RPBE ΔSCF on r²SCAN+rVV10 geometries predicts that a Cl atom (bonded to W; Cl-W 2.26 Å) of intact adsorbed WOCl4 on Ir(111), with a quarter layer of O in fcc hollows (2×2) (coverage 0.98 per nm²) (remark: not checked against measurements; partly dissociated, with a bond stretched by over 18%; at best metastable, as a reacted form is lower; a bond of the surface opens) has a Cl 2p3/2 binding energy shift relative to Cl bonded to W in gas-phase WOCl<sub>4</sub> (work function of the adsorbate-free surface added) of -2.17 eV.
r²SCAN ΔSCF on r²SCAN+rVV10 geometries predicts that a Cl atom (bonded to Hf, and to 2 Hf of the surface) of intact adsorbed HfCl4 on bare m-HfO<sub>2</sub>(001) surface (areal coverage of 0.95 per square nanometer) (remark: not checked against measurements; the surface is metastable, as it has a lower form; partly dissociated, with a bond stretched by over 18%; a bond of the surface opens) has a Cl 2p3/2 core-level shift (CLS) from the line of Cl bound to Hf in gas-phase HfCl<sub>4</sub> of -1.11 eV, an initial-state term of ΔE<sub>B</sub>(Cl 2p3/2) relative to Cl attached to Hf in HfCl<sub>4</sub> gas of 0.29 eV and a core-hole screening part of the Cl 2p3/2 CLS relative to Cl bonded to Hf in an isolated HfCl<sub>4</sub> molecule of -1.40 eV.
HSE06 ΔSCF on r²SCAN+rVV10 geometries gives a Cl atom (in Cl4Si2; bonded to Si; accepting an H bond from O; one of 3 alike) of the adsorbed product of the step O-H* + O-Si(SiCl3)Cl2* → (O)2Si(SiCl3)Cl* + HCl (earlier: Si2Cl6 binds at O-H and loses Cl as HCl; SiCl3 = trichlorosilyl) on hydroxylated alpha-phase Al<sub>2</sub>O<sub>3</sub> (0001) with 15.3 × 10¹⁴ bridging OH groups per cm² (areal coverage of 0.73 per square nanometer) (remark: not checked against measurements; the product may have lower forms) a Cl 2p3/2 core-level shift (CLS) from the line of Cl bound to Si in gas-phase Si<sub>2</sub>Cl<sub>6</sub> of -2.09 eV.
PBEsol ΔSCF on r²SCAN+rVV10 geometries predicts that a Cl atom (bonded to P and In of the surface) of reacted ClF3 (split into Cl (on In and P), 2 × F (on In) and F (on P)) on bare InP(110) (coverage 0.68 per nm²) (remark: not checked against measurements; other products may be lower) has a Cl 2p3/2 binding energy shift relative to Cl bonded to 3 F in gas-phase ClF<sub>3</sub> of -7.76 eV.
RPBE ΔSCF on r²SCAN+rVV10 geometries gives a Cl atom (in ClO2W; bonded to W) of reacted WO2Cl2 (split into ClO2W (on Cu) and Cl (on Cu)) on pristine Cu(111) (areal coverage of 1.14 per square nanometer) (remark: not checked against measurements; other products may be lower) a Cl 2p3/2 binding energy shift relative to Cl bonded to W in gas-phase WO<sub>2</sub>Cl<sub>2</sub> (work function of the adsorbate-free surface added) of -3.12 eV.
r²SCAN ΔSCF on r²SCAN+rVV10 geometries predicts that a Cl atom (bonded to Ta, and to Al of the surface; Cl-Ta 2.50 Å, Cl-surface Al 2.32 Å; one of 2 alike) of intact adsorbed TaCl5 on pristine Al(111) (areal coverage of 0.91 per square nanometer) (remark: not checked against measurements) has a ΔE<sub>B</sub>(Cl 2p3/2) + Φ(adsorbate-free surface), relative to the average over 5 Cl bonded to Ta in gaseous TaCl<sub>5</sub> of -2.85 eV, an initial-state part of the Cl 2p3/2 shift (relative to Cl bonded to Ta in gaseous TaCl5, a mean over 5 such atoms, after adding the adsorbate-free surface's work function) of -0.59 eV and a final-state (screening) part of the Cl 2p3/2 shift (relative to Cl bonded to Ta in gaseous TaCl5, a mean over 5 such atoms, after adding the adsorbate-free surface's work function) of -2.26 eV.
r²SCAN ΔSCF on r²SCAN+rVV10 geometries predicts that a Cl atom (bonded to Zn of the surface) of reacted SiH2Cl2 (split into ClH2Si (on O) and Cl (on Zn)) on hydroxyl-covered wurtzite-type ZnO(0001) bearing 5.6 bridge-bonded OH groups per square nanometer (areal coverage of 0.92 per square nanometer) (remark: not checked against measurements; the slab has an unscreened polarization field; other products may be lower) has a Cl 2p3/2 core-level shift (CLS) from the line of Cl bound to Si in gas-phase SiH<sub>2</sub>Cl<sub>2</sub> of -4.93 eV, an initial-state term of ΔE<sub>B</sub>(Cl 2p3/2) relative to Cl attached to Si in SiH<sub>2</sub>Cl<sub>2</sub> gas of -2.93 eV and a core-hole screening part of the Cl 2p3/2 CLS relative to Cl bonded to Si in an isolated SiH<sub>2</sub>Cl<sub>2</sub> molecule of -2.00 eV.
PBEsol ΔSCF on r²SCAN+rVV10 geometries gives a Cl atom (bonded to Mo, and to In of the surface) of intact adsorbed MoO2Cl2 on pristine In<sub>0.5</sub>Ga<sub>0.5</sub>As (110) facet (areal coverage of 0.69 per square nanometer) (remark: not checked against measurements; the alloy is an ordered stand-in) a Cl 2p3/2 core-level shift (CLS) from the line of Cl bound to Mo in gas-phase MoO<sub>2</sub>Cl<sub>2</sub> of -2.94 eV.
RPBE ΔSCF on r²SCAN+rVV10 geometries predicts that a Cl atom (no bond to the surface; accepting 3 H bonds from N) of reacted HCl (split into Cl (with no bond to the surface) and H (on N)) on TiN(111), with a full layer of NH in the places of the next N (coverage 1.08 per nm²) (remark: not checked against measurements; an idealized termination; other products may be lower) has a Cl 2p3/2 binding energy shift relative to Cl bonded to H in gas-phase HCl (work function of the adsorbate-free surface added) of -7.97 eV.
r²SCAN ΔSCF on r²SCAN+rVV10 geometries predicts that a Cl atom (bonded to Al, and to W of the surface; one of 2 alike) of intact adsorbed AlCl3 on pristine W(110) (areal coverage of 0.88 per square nanometer) (remark: not checked against measurements; at best metastable, as a reacted form is lower) has a Cl 2p3/2 binding energy shift relative to Cl bonded to Al in gas-phase AlCl<sub>3</sub> (work function of the adsorbate-free surface added) of -2.53 eV, a Cl 2p3/2 BE shift, initial-state part (adsorbate-free surface WF added, reference: Cl bonded to Al in gas-phase AlCl<sub>3</sub>) of 0.51 eV and a Cl 2p3/2 BE shift due to final-state effects, referenced to Cl bound to Al in AlCl<sub>3</sub> vapor (WF of the adsorbate-free surface added to the BE) of -3.04 eV.
r²SCAN ΔSCF on r²SCAN+rVV10 geometries gives a Cl atom (in Cl2HSi; bonded to Si, and to Ga of the surface) of reacted SiHCl3 (split into Cl2HSi (on Ga and O) and Cl (on Ga)) on beta-Ga<sub>2</sub>O<sub>3</sub> (010) (clean surface) (areal coverage of 0.73 per square nanometer) (remark: not checked against measurements; the surface is metastable, as it has a lower form; other products may be lower) a Cl 2p3/2 core-level shift (CLS) from the line of Cl bound to Si in gas-phase SiHCl<sub>3</sub> of 0.05 eV, an initial-state term of ΔE<sub>B</sub>(Cl 2p3/2) relative to Cl attached to Si in SiHCl<sub>3</sub> gas of 1.51 eV and a core-hole screening part of the Cl 2p3/2 CLS relative to Cl bonded to Si in an isolated SiHCl<sub>3</sub> molecule of -1.46 eV.
HSE06 ΔSCF on r²SCAN+rVV10 geometries predicts that a Cl atom (bonded to Ta; accepting an H bond from N; one of 4 alike) of intact adsorbed TaCl5 on β-Si<sub>3</sub>N<sub>4</sub>(0001) slab terminated by 6.0 NH<sub>2</sub> and 6.0 NH per square nanometer of surface (areal coverage of 0.67 per square nanometer) (remark: not checked against measurements; a bond of the surface opens) has a Cl 2p3/2 core-electron binding-energy shift relative to molecular TaCl<sub>5</sub> in the gas phase, Cl bound to Ta, mean over 5 atoms of -3.99 eV.